[HSE12s] rhombohedral HfSeH₂ (R3m): effective mass of electrons = 0.30 m₀
[MACE-MPA-0 (machine-learned potential)] cubic Cd₅Mg₃C₄ (P-43m) (remark: doubtful: the cell and its end members may not have kept one structure): E_mix (ref. Mg₂C and Cd₂C, both Fm-3m) = -11.51 meV atom⁻¹
[hybrid DFT (HSE06)] lautite (CuAsS) (Pnma) (remark: doubtful): calculated smallest valence-to-conduction band gap at the same k-point = 0.870 eV
[PET-MAD-S 1.6 (machine-learned potential)] tetragonal Bi₂GaIn (I-42d): c44 = 26.65 GPa, polycrystalline Poisson's ratio ν (Hill average) = 0.266, polycrystalline P-wave velocity = 2.983 km s⁻¹, shear sound speed (polycrystalline) = 1.684 km s⁻¹, θ_D from elastic constants = 170.3 K
[PBEsol+SOC] monoclinic MnAgO₂ (C2/m) (remark: not the ground state): total magnetic moment per atom = 1.0 Bohr magnetons per atom
[vdW-DF2] tetragonal Rb₂AsOF₅ (I4mm), -1% biaxial strain in the (110) plane: V/N = 18 Å3/atom
[DFT (PBEsol)] cubic Ir₇Rh (Fm-3m): V/N = 14 Å3/atom
[DFT (PBEsol)] hexagonal Nb₆CN₅ (P-6m2): K_0 = 328 GPa
[HSEsol] monoclinic Pd₃Pt₆ScY₂ (C2/m): calculated bandgap = 0.0 eV
[rVV10] monoclinic TaRbSBr₄ (C2) (remark: without LO-TO splitting): highest-frequency Γ mode without LO–TO splitting = 464 cm⁻¹
[PET-OMAD-S (machine-learned potential)] Ag3Tl2BiO6 (C2/m), +1.6% biaxial strain in the (100) plane: V/N = 17 Å3/atom
[PET-MAD-S 1.6 (machine-learned potential)] tetragonal LiSrBa (I4mm): V/N = 47 Å3/atom
[DFT-LDA] orthorhombic MoW₂Zr₂Ta (Amm2): density of electronic states g(E) within roughly 0.2 eV on either side of the Fermi level = 1.075 states/eV per atom
[DFT (PBEsol)] rhombohedral Ag₂Sc₂C (R-3m): basal-plane ρλ = 14.46 10⁻¹⁶ Ω m², ρ × λ parallel to the c axis = 38.60 10⁻¹⁶ Ω m², polycrystalline Poisson's ratio ν (Hill average) = 0.322, polycrystalline P-wave velocity = 4.827 km s⁻¹, shear sound speed (polycrystalline) = 2.472 km s⁻¹, θ_D from elastic constants = 322.3 K
[DFT-LDA] Ga3NAs2 (P3m1), at 1.5 GPa: density of electronic states g(E) within roughly 0.2 eV on either side of the Fermi level = 0.093 states/eV per atom
[hybrid DFT (HSE06)] tetragonal AlIn₂BN₄ (I-4), +2% uniaxial strain along [110], other dimensions held: calculated smallest valence-to-conduction band gap at the same k-point = 2.488 eV